First-principles data

Calculations on a neutral Cu-on-Ni antisite in CoNiCu2 (R3m) (36-atom cell, from the pure elements) with MACE-MPA-0 (machine-learned potential) yield a formation enthalpy of 0.18 eV.
Calculations on a neutral Fe antisite on the Si site in monoclinic ZrFe10Si2 (C2/m) (relative to the pure elements, supercell of 26 atoms) with HSE06 (remark: doubtful: it includes the strain energy of another functional's geometry) yield a formation enthalpy of 1.43 eV.